DFT results

Task: estimate the r2SCAN on HSE06 geometries result for tungsten at an interstitial site in monoclinic hafnium dioxide (P2₁/c) (charge -3, spin 1/2, about C1 symmetry, nucleus: Hf with 7 O at 2.06 to 2.35 Å and 1 W at 2.73 Å, 2.73 Å from the atom with the most spin) (remark: hardly checked against measurements for such a metal; this charge is never the stable one; the isotropic part lacks core polarization).
Answer: isotropic component of the ¹⁷⁷Hf hyperfine tensor 24.1 MHz and ¹⁷⁷Hf anisotropic hyperfine parameter b (A∥ = a + 2b) 2.09 MHz